[HSE06-D3(BJ)//r2SCAN+rVV10 with a ωB97M-V cluster correction] amorphous SiO2 with 4.1 OH per nm², etch step (*O)3SiF + CF2(g) → (*O)2SiF-CF2-*O (CF2 inserting into the Si-O back bond), at a site with one Si that starts bonded to F at 1.58, O at 1.60, O at 1.61 and O at 1.63 Å, whose 1.60 Å bond breaks, 1.45 nm² cell (remark: not checked against measurements; one patch of a glass that a learned potential made; one site of one small amorphous model; the reference surface relaxed to a lower form; the surface is metastable, as it has a lower form): binding energy of the reactant to the surface (negative if bound) = -0.13 eV, ΔE (separated reactants → product) = -0.19 eV
[RPBE on rescaled r2SCAN geometries] rhodium (Rh) (Fm-3m, #225), decohesion at a (111) layer of tellurium atoms substituting for rhodium, Te areal density 4.0 nm⁻², i.e. 1 per 4 in-plane primitive cells, uncharged cell, interlayer spacing 2.19 Å at the cut (remark: not checked against measurements): change in rigid work of separation per Te atom relative to the pure crystal = -1.63 eV, rigid-block cohesive strength estimated at the separation of maximum traction in r2SCAN = 22.0 GPa, relative change in maximum cleavage stress with respect to the pristine crystal, estimated at the separation where the r²SCAN traction peaks = -26.1 %
[ωB97M-V//ωB97X-D3(BJ)] gaseous Ru(CO)2(tBu-dad), name: dicarbonyl(1,4-di-tert-butyl-1,4-diazabutadiene)ruthenium (remark: a ground state's spin is unsure): energy change on structural relaxation of the cation after vertical ionization = -0.36 eV, anion relaxation energy (E_relaxed − E_neutral geometry) = -0.11 eV
[HSE06 on r2SCAN geometries] a-In–Ga–Zn–O with cation ratio In:Ga:Zn = 2:1:2, In atom (bonded to 6 O; 3.21 Å from the defect) at an O vacancy holding two H (charge +2; as one H on metal and a hydroxyl; the missing O was bonded to 2 In and 1 Zn; nearest metals In at 1.8 Å, Zn at 2.5 Å, Zn at 2.7 Å, In at 2.8 Å and Zn at 3.2 Å) (remark: such values missed their lab check, which had only other elements; a learned potential made the glass; the structure isn't a minimum in HSE06; includes a lasting rearrangement of the glass; the sign means little, as η is near 1): C_Q(¹¹⁵In) = -131 MHz
[r2SCAN+rVV10] adsorbed NO on Si(110):H with every surface Si site bearing one H, coverage 0.80 × 10¹⁴ cm⁻², molecular state (remark: not checked against measurements; at best metastable, as a reacted form is lower in r2SCAN+rVV10): binding energy to the surface (negative if bound) = -0.12 eV
[PBEsol] Pt_6 cluster on the clean RuO2(110) surface, energetically preferred flat adsorption geometry (remark: the slab's magnetism may be an artefact): shortest Pt-Pt distance in the cluster = 2.43 Å, shortest distance to a surface O atom = 2.07 Å, net atomic charge summed over the cluster, Bader method = 1.13 e, Hirshfeld net spin population N↑ − N↓ of the cluster = 0.0 μB, E_adh (vs. isolated cluster at its as-adsorbed geometry, positive if bound) = 9.87 eV
[r2SCAN] Au-for-Ti substitution in amorphous Ti47N33O20, unweighted average over sites (remark: not checked against measurements; a learned potential made the glass; some hops differ from the host atom's; some hops don't start from their lowest state; only 2 sites gave a value; sites were chosen for an easy hop of the host's atom): solute–vacancy binding energy for an adjacent Ti vacancy (positive = attraction) = 0.38 eV, Q − Q_self for the vacancy hop, with Ti as the self-diffusing atom (barrier difference less binding) = -0.27 eV
[PBEsol] hydroxylated (111) facet of bixbyite-structured Y2O3 with 3.1 bridged OH groups/nm², band of the antisymmetric deformation of CH3 bonded to Si (6 modes per cell) at the reacting site after the step O-H* + SiMe3(NMe2) → O-SiMe3* + HNMe2, 1.9 nm² supercell (remark: not checked against measurements; the product may have lower forms; rough, from few k-points): IIR per cell (in-plane, x + y) = 9.8 km/mol
[one-shot HSE06 on r2SCAN+rVV10 orbitals and geometries] a free-standing (110) film of 8 cation layers cut from cubic (Fm-3m) ZrO2, with 3 H2O taken up on each face per 36 Å² cell (remark: not checked against measurements; the film left that phase as it relaxed, and what it became depends on the search; some molecules are loosely bound and turn easily; sensitive to the arrangement of H; the k-mesh can miss a band edge): higher of the two faces' vacuum levels minus the valence band edge energy = 7.93 eV, E_vac − E_VBM at the surface with the lower E_vac = 6.67 eV, electron affinity χ on the side with the higher vacuum level = 2.18 eV, depth of the conduction band minimum below the lower of the two surface vacuum levels = 0.92 eV
[r2SCAN] magnesium aluminate (MgAl2O4) (Fd-3m, #227), spinel, (111)[-1-12] shear, all other stress components relaxed: initial shear modulus = 78 GPa
[rev-vdW-DF2] bare Pt(111), ordered monolayer of the alkyne C12H5F17 (R-C≡CH → RCC* + ½ H2, R = 1H,1H,2H,2H-perfluorodecyl), 3.75 molecules per nm², 1 per cell (remark: this kind of calculation missed its lab check; such tilts were far too large): chain tilt angle from the surface normal = 1 degrees
[r2SCAN+rVV10] GeSe2 (amorphous), reaction Ge-Se + NH3 → Ge-NH2 + H-Se of one molecule with one Ge-Se bond, pre-reaction complex at a representative 2.38 Å Ge–Se bond, attacked Ge coordinated by 4 Se, leaving Se by 2 Ge at 80° to that bond (remark: a learned potential made the glass): separation between the Ge under attack and the departing Se = 2.38 Å, distance of the molecule's nitrogen atom from the attacked germanium atom = 3.32 Å, distance between the attacking molecule's nitrogen and the transferring hydrogen = 1.02 Å, distance d(Se–H) between the leaving and transferred atoms = 3.54 Å
[PBEsol on HSE06 geometries] amorphous Al2O3 film on amorphous SiO2, O vacancy (charge +2; 5.2 Å into the amorphous Al2O3 from the interface; nearest its centre are O at 1.8 Å, Al at 2.0 Å and O at 2.1 Å) in a stack (remark: atoms' shifts narrowly missed their lab check; one small model of the interface; includes a wider rearrangement of the stack): defect-induced O 1s BE shift without final-state effects (one atom 2.6 Å from the defect center, higher signed value of the 2 site types there) = 1.31 eV, average initial-state O 1s BE shift due to the defect for 2 atoms 2.7 Å from its center = 1.04 eV, defect-induced initial-state O 1s binding-energy shift for one atom 3.0 Å from the defect center (lower-valued of 2 site types at that distance) = 0.53 eV, defect-induced O 1s BE shift without final-state effects (one atom 3.0 Å from the defect center, higher signed value of the 2 site types there) = 1.07 eV, defect-induced initial-state Al 2p binding-energy shift for one atom 3.0 Å from the defect center (lower-valued of 2 site types at that distance) = 0.38 eV, defect-induced Al 2p BE shift without final-state effects (one atom 3.0 Å from the defect center, higher signed value of the 2 site types there) = 1.33 eV
[r2SCAN] a-InGaO (In:Ga = 1:2), O atom (bonded to 3 Ga; 2.38 Å from the defect) at an O vacancy holding two H (charge +2; as one H on metal and a hydroxyl; the missing O was bonded to 3 Ga; nearest metals Ga at 1.8 Å, Ga at 2.3 Å, Ga at 2.7 Å, Ga at 3.0 Å and Ga at 3.0 Å) (remark: such values missed their lab check; a learned potential made the glass): nuclear quadrupole coupling constant C_Q of ¹⁷O = 6.85 MHz, asymmetry parameter of the nuclear quadrupole interaction = 0.22
[rev-vdW-DF2] ZrSSe-on-ZrSe2 bilayer, with the ZrSSe layer ordered Se-Zr-S upward, going from AbC AbC to AbC BcA stacking by sliding, stacking listed bottom to top, anions in uppercase, layers strained to a common in-plane lattice constant (remark: not checked against measurements): unit cell length a = 3.740 Å, change in the electrostatic potential rise from the vacuum below to the vacuum above = -1.6 mV, switchable vertical polarization in 2D (half the absolute difference in areal dipole density between the two states) = 0.007 pC/m
[RPBE on rescaled r2SCAN geometries] copper (Cu) (Fm-3m, #225), decohesion at a (100) layer of yttrium atoms substituting for copper, Y areal density 3.92 nm⁻², i.e. 1 per 4 in-plane primitive cells, uncharged cell, interlayer spacing 1.79 Å at the cut (remark: not checked against measurements): ideal work of separation to form two relaxed surfaces = 1.676 J/m2
[r2SCAN ΔSCF on HSE06 geometries] SiO2 over Si3N4, Si atom (bonded to 4 N at 1.69 to 1.94 Å; 2.7 Å from the defect's centre; 6.4 Å into the amorphous Si3N4 from the other interface) at an N vacancy (charge +1; 6.2 Å into the amorphous Si3N4 from the interface) in a stack (remark: atoms' shifts narrowly missed their lab check; one small model of the interface; the frozen core made Si's shifts 12% too large in test molecules): defect-induced shift in the Si 2p binding energy of the same atom = 0.83 eV
[HISS] native O atom near the a-Al2O3/SnO(001) interface, 3.8 Å into the amorphous Al2O3 from interface 2, total charge +1, reaction: O-H → H on another O, sought towards the channel's middle (remark: one path at one site in one model; an end point may not be fully relaxed; the path dips below its end; not checked against measurements): reverse reaction barrier = 1.19 eV, energy change of the reaction (products minus reactants) = -0.17 eV
[r2SCAN-D4//ωB97X-D3(BJ)] gas-phase ligand exchange Rh(acac)(cod) + AlH(CH3)2 → RhH(cod) + Al(acac)(CH3)2, acac: acetylacetonate, cod: 1,5-cyclooctadiene (remark: not checked against measurements): enthalpy of reaction at 298 K = -76.0 kJ/mol
[LAK on r2SCAN geometries] amorphous InGaZnO4 of low density (5.24 g/cm³), O atom (neighbours Zn at 2.06 Å (which has 4 O), Ga at 2.09 Å (5 O), In at 2.15 Å (3 O), In at 2.19 Å (5 O); 4.33 Å from the defect) at an O vacancy holding one H (charge 0; as H on metal; the missing O was bonded to 2 In and 1 Ga; nearest metals Ga at 1.9 Å, In at 2.3 Å, In at 2.4 Å, In at 2.9 Å and Ga at 3.2 Å) (remark: not checked against measurements; a learned potential made the glass; this form is never the stable one in HSE06): isotropic component of the ¹⁷O hyperfine tensor = -102 MHz, principal ¹⁷O HFCC (smallest in magnitude) = -91.0 MHz, ¹⁷O HFC tensor principal value of intermediate magnitude = -91.0 MHz, principal ¹⁷O hyperfine coupling constant of largest magnitude = -126 MHz
[HSE06] rutile germanium dioxide (P42/mnm, #136), complex of the germanium vacancy and silicon substituting for germanium, charge -2, spin 1, about C1 symmetry, nucleus: O with 2 Ge at 1.90 to 1.91 Å, with the most spin (remark: the sign means little, as η is near 1): ¹⁷O nuclear quadrupole coupling e²Qq/h = -13.4 MHz, nuclear quadrupole coupling asymmetry η = 0.92
[HSE06] 4H-silicon carbide (P63mc, #186), complex of magnesium substituting for silicon and magnesium substituting for silicon, 4H polytype, charge -1, spin 3/2, on the hexagonal site of Si and the quasi-cubic site of Si, about C1 symmetry, nucleus: C with 3 Si at 1.85 to 1.87 Å and 1 Mg at 2.17 Å, 3.52 Å from the atom with the most spin: principal ¹³C hyperfine coupling constant of smallest magnitude = -1.74 MHz, principal ¹³C hyperfine coupling constant of intermediate magnitude = -1.96 MHz, largest-magnitude principal value of the ¹³C hyperfine tensor = 50.3 MHz, core-polarization correction to the ¹³C Fermi-contact hyperfine coupling = -20.1 MHz
[binary-encounter-Bethe (BEB) theory on G0W0 levels//ωB97X-D3(BJ)] gaseous Te(OEt)2, name: diethoxotellurium (remark: not checked against measurements): electron-impact total ionization cross section (TICS) at 10 eV = 0.568 Å², electron-impact total ionization cross section (TICS) at 12 eV = 1.43 Å², electron-impact total ionization cross section (TICS) at 15 eV = 3.53 Å², electron-impact total ionization cross section (TICS) at 20 eV = 7.95 Å², electron-impact total ionization cross section (TICS) at 30 eV = 14.3 Å², electron-impact total ionization cross section (TICS) at 50 eV = 19.5 Å²
[LAK on r2SCAN geometries] a-In–Ga–Zn–O with cation ratio In:Ga:Zn = 2:1:1, Ga atom (bonded to 4 O; 2.68 Å from the defect) at interstitial H (charge +1; as a hydroxyl; nearest metals Zn at 2.5 Å, In at 2.5 Å, Ga at 2.7 Å, In at 2.7 Å and In at 2.9 Å) (remark: such values missed their lab check; a learned potential made the glass; includes a lasting rearrangement of the glass): ⁷¹Ga quadrupolar coupling constant C_Q = 16.7 MHz
[LAK on r2SCAN geometries] a-InGaO (In:Ga = 3:1), In atom (bonded to 6 O at 2.04 to 2.33 Å), quenched sample no. 6, free of defects (remark: such values missed their lab check, which had only other elements; a learned potential made the glass; the sign means little, as η is near 1): C_Q(¹¹⁵In) = 239 MHz
[ωB97M-V//ωB97X-D3(BJ)] the gas-phase protolysis Al(CH3)F2 + HF → AlF3 + CH4: enthalpy of reaction at 298 K = -158.0 kJ/mol, ΔGr at 1 bar and 100 °C = -151.0 kJ/mol, ΔGr at 1 bar and 200 °C = -149.1 kJ/mol, ΔGr at 1 bar and 300 °C = -147.1 kJ/mol, ΔGr at 1 bar and 400 °C = -144.9 kJ/mol
[r2SCAN-D4//ωB97X-D3(BJ)] reactant complex of the gas-phase reaction MoO2(acac)2 + SiH3NHSiH3 → MoO2(N(SiH3)2)(acac) + Hacac, singlet; second reactant: a molecular model of an imide bridge; surface modeled: silicon nitride; Hacac: acetylacetone (enol), acac: acetylacetonate (remark: not checked against measurements): ΔH(298 K) relative to separated reactants = -35.1 kJ/mol
[r2SCAN] ordered Hf0.5Zr0.5O2 (Pc, #7), complex of tantalum substituting for hafnium and aluminum substituting for zirconium, polar orthorhombic, layer-by-layer Hf/Zr ordering on (001), defect charge -2 (remark: such values missed their lab check, which had only other elements): initial-state Zr 3d BE shift vs. pristine bulk (one atom, 2.9 Å from defect center) = -1.05 eV, initial-state Zr 3d BE shift vs. pristine bulk (one atom, 4.5 Å from defect center) = -0.52 eV
[r2SCAN+rVV10] bilayer of HfSSe (Se-Hf-S from the bottom) on HfSSe (S-Hf-Se from the bottom) midway between AbC AbC and AbC BcA stacking, stacking listed bottom to top, anions in uppercase (remark: not checked against measurements): total energy relative to the AbC AbC-stacked bilayer = 24.38 meV per unit cell, vertical distance between the nearest atomic planes of adjacent layers = 3.297 Å
[HSE06//r2SCAN+rVV10] one Bi adatom on a diamond(111) surface whose top C atoms each carry one H (remark: the same calculation in r2SCAN+rVV10 missed its lab check on barriers; a barrier under about 0.01 eV isn't resolved): activation energy for adatom hopping along the easiest direction = 0.000 eV
[transition-state theory on RPBE with r2SCAN+rVV10's prefactor] Ir_1 on Re(0001) (remark: the same calculation in r2SCAN+rVV10 missed its lab check on barriers): hop frequency per pathway in the easiest direction at 25 °C = 8.3 s⁻¹, hop frequency per pathway in the easiest direction at 100 °C = 1700 s⁻¹, hop frequency per pathway in the easiest direction at 250 °C = 750000 s⁻¹, hop frequency per pathway in the easiest direction at 400 °C = 2.2e+07 s⁻¹
[r2SCAN] amorphous In-Ga-Zn oxide (In:Ga:Zn = 1:3:6), O atom (bonded to 1 In, 1 Ga and 2 Zn; 3.78 Å from the defect) at an O vacancy (charge +2; the missing O was bonded to 4 Zn; nearest metals Zn at 2.1 Å, Zn at 2.6 Å, Zn at 2.8 Å, Zn at 2.9 Å and Ga at 3.5 Å) (remark: not checked against measurements; a learned potential made the glass; without the cell's charged background, about 0.2 eV higher per unit of positive charge; with the core hole its sign may differ): O 1s BE shift (initial state only) vs. mean O BE of the defect-free film = 0.44 eV, initial-state oxygen 1s core-electron binding energy minus that of the same atom without the defect = 0.14 eV